First-principles data

According to r²SCAN, monoclinic LaPd3Si2 (lanthanum palladium silicide) (C2/m) has an elastic constant (C46) of 10.0 GPa.

At the r²SCAN level, orthorhombic intermetallic La2Rh2Al (Immm) shows an elastic constant (C11) of 135 GPa, an elastic constant (C12) of 58.6 GPa, an elastic constant (C13) of 91.1 GPa, an elastic constant (C22) of 138 GPa, an elastic constant (C23) of 56.7 GPa and an elastic constant (C33) of 128 GPa.

According to r²SCAN, tetragonal intermetallic CrNi6Sn (P4/mmm) has an elastic constant (C11) of 266 GPa, an elastic constant (C12) of 153 GPa, an elastic constant (C13) of 155 GPa, an elastic constant (C33) of 257 GPa, an elastic constant (C44) of 117 GPa and an elastic constant (C66) of 123 GPa.

At the r²SCAN level, orthorhombic Ir3PtCu2B3 (iridium platinum copper boride) (Amm2) shows an elastic constant (C44) of 73.4 GPa, an elastic constant (C55) of 97.7 GPa and an elastic constant (C66) of 97.2 GPa.

According to r²SCAN, hexagonal HfTi2B6 (hafnium titanium boride) (P6/mmm) has an elastic constant (C11) of 651 GPa, an elastic constant (C12) of 64.0 GPa, an elastic constant (C13) of 110 GPa, an elastic constant (C33) of 459 GPa and an elastic constant (C44) of 260 GPa.

According to r²SCAN, monoclinic Ag4ScF7 (silver scandium fluoride) (C2/m) (remark: elastically unstable) has an elastic constant (C11) of 56.5 GPa, an elastic constant (C12) of 43.9 GPa, an elastic constant (C13) of 39.3 GPa, an elastic constant (C22) of 176 GPa, an elastic constant (C23) of 52.1 GPa and an elastic constant (C33) of 63.8 GPa.

At the r²SCAN level, CuAlGeS4 (I-4) shows an elastic constant (C16) of 0.4 GPa.

According to r2SCAN+rVV10, monoclinic C10H7Cu3I2N2S (C2/m) has an elastic constant (C11) of 20.7 GPa, an elastic constant (C12) of 12.7 GPa, an elastic constant (C13) of 2.5 GPa, an elastic constant (C22) of 62.8 GPa, an elastic constant (C23) of 16.2 GPa and an elastic constant (C33) of 59.0 GPa.

At the r2SCAN+rVV10 level, monoclinic C11H14O4 (P21) shows an elastic constant (C11) of 31.1 GPa, an elastic constant (C12) of 11.5 GPa, an elastic constant (C13) of 9.0 GPa, an elastic constant (C22) of 28.2 GPa, an elastic constant (C23) of 17.1 GPa and an elastic constant (C33) of 23.0 GPa.

According to r2SCAN+U, cubic Ba2FeRhO6 (barium iron rhodium oxide) (Fm-3m) has an elastic constant (C11) of 263 GPa, an elastic constant (C12) of 112 GPa and an elastic constant (C44) of 99.0 GPa.

At the r²SCAN level, monoclinic Ba2Sr5B4S13 (C2/c) shows an elastic constant (C11) of 68.7 GPa, an elastic constant (C12) of 24.3 GPa, an elastic constant (C13) of 22.0 GPa, an elastic constant (C22) of 64.0 GPa, an elastic constant (C23) of 24.1 GPa and an elastic constant (C33) of 70.1 GPa.

At the r²SCAN level, tetragonal Ti3S (titanium sulfide) (P42/n) shows an elastic constant (C16) of -5.5 GPa.

According to r²SCAN, monoclinic Rb2CdP2O7 (P21/c) has an elastic constant (C46) of -1.8 GPa.

At the r²SCAN level, tetragonal intermetallic VPdAu (I4mm) shows an elastic constant (C11) of 231 GPa, an elastic constant (C12) of 87.7 GPa, an elastic constant (C13) of 133 GPa, an elastic constant (C33) of 235 GPa, an elastic constant (C44) of 77.8 GPa and an elastic constant (C66) of 36.2 GPa.

At the r²SCAN level, monoclinic intermetallic YMg3Ag (P21/m) shows an elastic constant (C11) of 77.2 GPa, an elastic constant (C12) of 28.4 GPa, an elastic constant (C13) of 41.4 GPa, an elastic constant (C22) of 86.6 GPa, an elastic constant (C23) of 21.1 GPa and an elastic constant (C33) of 93.3 GPa.

At the r²SCAN level, monoclinic ordered W0.75Mo0.25 (P2/m) shows an elastic constant (C46) of 15.8 GPa.

According to r²SCAN, orthorhombic BaCa2Si6 (barium calcium silicide) (Immm) has an elastic constant (C44) of 56.2 GPa, an elastic constant (C55) of 34.6 GPa and an elastic constant (C66) of 23.1 GPa.

According to r2SCAN+U+rVV10, monoclinic (O2)Mn2F9 (C2/c) has an elastic constant (C44) of 26.2 GPa, an elastic constant (C55) of 13.9 GPa, an elastic constant (C66) of 15.0 GPa, an elastic constant (C15) of -6.8 GPa, an elastic constant (C25) of -1.4 GPa and an elastic constant (C35) of -6.9 GPa.

According to r²SCAN, tetragonal intermetallic Zr2FePtBi2 (I-42d) has an elastic constant (C11) of 220 GPa, an elastic constant (C12) of 89.2 GPa, an elastic constant (C13) of 82.7 GPa, an elastic constant (C33) of 225 GPa, an elastic constant (C44) of 52.8 GPa and an elastic constant (C66) of 43.2 GPa.

According to r²SCAN, tetragonal intermetallic Zn5Al4 (I4/mmm) has an elastic constant (C11) of 129 GPa, an elastic constant (C12) of 93.1 GPa, an elastic constant (C13) of 51.9 GPa, an elastic constant (C33) of 165 GPa, an elastic constant (C44) of 18.4 GPa and an elastic constant (C66) of 61.6 GPa.

According to r2SCAN+rVV10, monoclinic Hg2TeBr3 (P21/c) has an elastic constant (C46) of 1.4 GPa.

According to r²SCAN, EuRhIn2 (Cmcm) has an elastic constant (C44) of 36.6 GPa, an elastic constant (C55) of 61.3 GPa and an elastic constant (C66) of 22.5 GPa.

According to r²SCAN, cubic intermetallic Sr3Ru4Ga4 (I-43m) has an elastic constant (C11) of 140 GPa, an elastic constant (C12) of 61.8 GPa and an elastic constant (C44) of 43.8 GPa.

At the r²SCAN level, rhombohedral intermetallic Pt4Au (R-3m) shows an elastic constant (C11) of 331 GPa, an elastic constant (C12) of 209 GPa, an elastic constant (C13) of 202 GPa, an elastic constant (C33) of 306 GPa, an elastic constant (C44) of 27.9 GPa and an elastic constant (C14) of -5.6 GPa.

At the r²SCAN level, orthorhombic intermetallic TaNb5 (Cmmm) shows an elastic constant (C11) of 220 GPa, an elastic constant (C12) of 138 GPa, an elastic constant (C13) of 178 GPa, an elastic constant (C22) of 256 GPa, an elastic constant (C23) of 145 GPa and an elastic constant (C33) of 216 GPa.

According to r²SCAN, hexagonal Rb2PdF6 (rubidium palladium fluoride) (P63mc) has an elastic constant (C11) of 44.3 GPa, an elastic constant (C12) of 17.0 GPa, an elastic constant (C13) of 16.2 GPa, an elastic constant (C33) of 37.0 GPa and an elastic constant (C44) of 11.8 GPa.

According to r²SCAN, monoclinic Pt3CuB (platinum copper boride) (C2/m) has an elastic constant (C44) of 33.9 GPa, an elastic constant (C55) of 39.4 GPa, an elastic constant (C66) of 76.1 GPa, an elastic constant (C15) of -5.2 GPa, an elastic constant (C25) of 8.2 GPa and an elastic constant (C35) of -10.2 GPa.

At the r²SCAN level, monoclinic Sc4GaSe2S (P2/m) shows an elastic constant (C46) of 20.0 GPa.

At the r²SCAN level, orthorhombic intermetallic La2Pt2In (Cmmm) shows an elastic constant (C11) of 99.8 GPa, an elastic constant (C12) of 69.2 GPa, an elastic constant (C13) of 69.0 GPa, an elastic constant (C22) of 126 GPa, an elastic constant (C23) of 51.4 GPa and an elastic constant (C33) of 114 GPa.

According to r²SCAN, orthorhombic intermetallic Ca3Pd3Zn (Cmcm) has an elastic constant (C11) of 99.2 GPa, an elastic constant (C12) of 46.7 GPa, an elastic constant (C13) of 48.5 GPa, an elastic constant (C22) of 85.6 GPa, an elastic constant (C23) of 48.8 GPa and an elastic constant (C33) of 89.4 GPa.

At the r2SCAN+U level, monoclinic BaNi(SeO3)2 (C2/c) shows an elastic constant (C44) of 36.1 GPa, an elastic constant (C55) of 22.2 GPa, an elastic constant (C66) of 24.2 GPa, an elastic constant (C15) of -19.0 GPa, an elastic constant (C25) of -9.2 GPa and an elastic constant (C35) of -18.0 GPa.

At the r²SCAN level, triclinic Cu3Mo2O9 (copper molybdenum oxide) (P-1) shows an elastic constant (C44) of 26.3 GPa, an elastic constant (C55) of 35.2 GPa, an elastic constant (C66) of 33.7 GPa, an elastic constant (C14) of -9.1 GPa, an elastic constant (C15) of -14.5 GPa and an elastic constant (C16) of -23.6 GPa.